Computed values

According to HSE, an interstitial O2 molecule in amorphous InGaZnO4 of low density (5.53 g/cm³) (at a site beside a void where it rests at charge 0 as a triplet O2 molecule, with O bonded to no metal, and O bonded to no metal) (remark: a learned potential made the glass; not checked against measurements, and a related check on crystals missed; one site in one model) has a transition level below conduction band (0/-2) of 0.00 eV, a transition level below conduction band (0/-1) of 0.18 eV and a transition level below conduction band (-1/-2) of -0.18 eV.